[DFT-r2SCAN] In-Ga-Zn oxide (amorphous, 1:3:6 metal atomic ratio), hydroxyl's O at interstitial H (charge +1) (remark: such values missed their lab check; a learned potential made the glass; some sites aren't minima in HSE06; some sites include a lasting rearrangement of the glass): size of the quadrupole coupling C_Q of ¹⁷O (mean over the 3 sites where it's bonded to 3 Zn) = 3.84 MHz
[RPBE ΔSCF on r2SCAN+rVV10 geometries] clean RuAl(110), surface Ru atom (bonded to H, 6 Al and 4 Ru; level with the adsorbate-free surface's top heavy atom) beside reacted SiHCl3 (split into Cl2Si (on Ru), H (on Ru) and Cl (on Al and Ru)), adsorbed at a surface density of 1.00 × 10¹⁴ per cm² (remark: its lab check passed, but had no case like this; its calibration, in a metal, may not carry over; other products may be lower): Ru 3d5/2 binding energy (referenced to the Fermi level, calibrated to one measured line) = 278.64 eV
[scalar-relativistic r2SCAN] neutral Al atom interacting with a neutral Ba atom in vacuum, lowest electronic state found, unrestricted calculation: ⟨S²⟩ at 0.6 Å = 3.76, ⟨S²⟩ at 0.7 Å = 3.76, ⟨S²⟩ at 0.8 Å = 8.76, ⟨S²⟩ at 0.9 Å = 8.76, ⟨S²⟩ at 1 Å = 8.75, ⟨S²⟩ at 1.1 Å = 3.79
[DD-PBE0 on HSE06 geometries] boron nitride (F4̄3m), interstitial boron, charge 0, spin 1/2, about C2v symmetry, nucleus: N with 3 B at 1.28 to 1.43 Å, with the most spin: a_iso(¹⁴N) = 18.7 MHz, dipolar hyperfine coupling T of ¹⁴N (A∥ = A_iso + 2T) = 28.5 MHz, e²Qq/h (¹⁴N) = -2.57 MHz, ∫(ρ↑ − ρ↓) dV over the atom's Voronoi cell = 0.468 electrons
[HSE06 on r2SCAN+rVV10 geometries] La in place of Al at the 180° domain wall on (10-10) in wurtzite AlN, the zigzag inversion boundary IDB*, charge 0, one defect per 93 Å² of wall (remark: not checked against measurements): absolute domain-to-domain energy difference of the defect = 0.000 eV
[ωB97M-V//ωB97X-D3(BJ)] gaseous Ta(NH2)4, name: tetraamidotantalum: Ta 5d contribution to the hole orbital after ionisation without geometry relaxation = 83 %, H 1s contribution to the hole orbital after ionisation without geometry relaxation = 13 %, RMS radius of the vertically ionized orbital = 1.5 Å
[PBE0-D3(BJ)//ωB97X-D3(BJ)] gas-phase dissociative electron attachment e⁻ + ZrCl2(NEt2) → ZrCl(NEt2)⁻ + Cl (remark: not checked against measurements): thermochemical threshold at 0 K = 4.66 eV
[r2SCAN-D4//ωB97X-D3(BJ)] gas-phase reaction SiCl3(CH2CH2CH3) + SiH(OSiH3)3 → SiHCl2(CH2CH2CH3) + SiCl(OSiH3)3, second reactant: a molecular model of a hydride; surface modeled: silica (remark: not checked against measurements): 298 K activation enthalpy for the singlet channel measured from the separated-reactant asymptote = 158.5 kJ mol⁻¹
[DFT-r2SCAN] one H substituting for O in amorphous In-Ga-Zn oxide (In:Ga:Zn = 1:4:1), defect charge -1, H bridging Ga and In at 1.52 and 2.10 Å respectively, H to nearest O 2.52 Å (remark: a learned potential made the glass; this method's wavenumbers just missed their lab check): highest harmonic wavenumber of H = 2111 1/cm, Bader charge on H = -0.42 e
[ωB97M-V//ωB97X-D3(BJ)] gas-phase silylation Ir(acac)(cod) + SiH4 → Ir(SiH3)(cod) + Hacac, Hacac: acetylacetone (enol), acac: acetylacetonate, cod: 1,5-cyclooctadiene: Eckart transmission coefficient for the highest-energy transition state at 100 °C = 1, Eckart transmission coefficient for the highest-energy transition state at 200 °C = 1, Eckart transmission coefficient for the highest-energy transition state at 300 °C = 1, Eckart transmission coefficient for the highest-energy transition state at 400 °C = 1
[rev-vdW-DF2//r2SCAN+rVV10] bare amorphous HfO2, ligand transfer O* + SF4 → O-SF3* + F*, which hands F to a top Hf atom (originally bonded to 5 O), 1.19 nm² cell (remark: not checked against measurements; one patch of a glass that a learned potential made): ΔE from the separated reactants to the product = -2.45 eV
[ωB97X-D3(BJ)] gaseous CoCl2(NHMe2)⁻, triplet, in loosely held pieces, anion of: dichloro(dimethylamine)cobalt: zero-point energy = 2.606 eV
[r2SCAN-D4//ωB97X-D3(BJ)] F-atom loss on electron ionization of gaseous ZrF(OH) (products: Zr(OH)⁺ + F + 2 e⁻) (remark: not checked against measurements; a ground state's spin is unsure): thermochemical threshold at 0 K = 12.87 eV
[ωB97M-V//r2SCAN+rVV10] a-SiO₂ slab with 4.1 surface OH per nm², full inhibitor layer of benzoic acid (bound by PhCOOH + OH* → C7H5O2* + H2O), A = 1.45 nm², θ = 3.4 molecules nm⁻² (remark: r2SCAN+rVV10 missed its lab check on layers' densities and losses; one patch of a glass that a learned potential made; the slab has a lower form): total reaction energy of the layer divided by its number of molecules = -0.15 eV, reaction energy for re-adsorption of the most weakly bound molecule = -0.03 eV
[DFT-HSE06] ordered Hf₀.₅Zr₀.₅O₂ (P1̄), tantalum at the zirconium position, ordered structure, atoms exchanged with the bulk elements (remark: a hybrid suits this metal reservoir poorly; not checked against measurements): ΔHf (EF = E_VBM + Eg/2) = 1.38 eV, preferred defect charge q with the electron chemical potential at mid-gap = 1 e, defect formation energy at the valence band maximum (q = +1) = -1.34 eV, defect formation energy at the valence band maximum (q = 0) = 3.27 eV, defect formation energy at the valence band maximum (q = -1) = 8.43 eV
[DFT (LDA)] wz-GaN with a cation-site Sc concentration of 16.7%, (0001) epitaxial film, biaxial strain of 0%, alloy modelled by one Ga₄₀Sc₈N₄₈ SQS, spatially uniform P reversal passing through hexagonal BN-like layers (remark: not checked against measurements): polarization reversal barrier = 443.6 meV per formula unit, energy of the switched state relative to the initial state, with the dopant sites unchanged = 0.3 meV per formula unit